Simulation summary

Task: estimate the DFT (r2SCAN) result for tetragonal Co₄Ga₃Ge (P4/mmm) (uniaxial [110] strain of +1%, laterally clamped).
Answer: density of states N(E) averaged over approximately EF ± 0.2 eV 0.393 states/eV per atom, near-EF spin polarization 25.47 %, largest local spin magnetic moment μ_spin 0.786 Bohr magnetons, strain energy 1.042 meV per atom and uniaxial tensile stress (negative in compression) 2.808 GPa